First-principles data

Formula & Symmetry & System & Method & Electronic density of states near the Fermi level (within about 0.2 eV) [states/eV per atom] & Spin polarisation in the vicinity of the Fermi level [%] & Maximum site-projected spin moment [μ_B] \\
\hline
FeCo7 & P4/mmm & - & vdW-DF-C09 & 1.153 & -58.47 & 2.560 \\
monoclinic CrTaTe4 & P2/m, #10 & +1% [010] uniaxial strain & DFT-LDA & 0.445 & 1.67 & 2.690 \\